Calculated properties

- layered perovskite Ti2La2O7 (No. 4), La monovacancy, Wyckoff position 2a (0.23, 0.59, 0.4): r²SCAN with HSE06 band edges (remark: further charges may be stable) transition level ε(2+/3+) measured from the VBM 0.43 eV, transition level ε(2+/3+) measured down from the CBM 4.05 eV, transition level ε(+/2+) measured from the VBM 0.95 eV, transition level ε(+/2+) measured down from the CBM 3.54 eV, transition level ε(-/+) measured from the VBM 1.01 eV, transition level ε(-/+) measured down from the CBM 3.47 eV
- Be2ZnSe3 (No. 9), Al on the Zn site, in the growth regime where the defect forms most readily: r²SCAN with HSE06 band edges energy of defect formation with the Fermi level at the gap centre 0.26 eV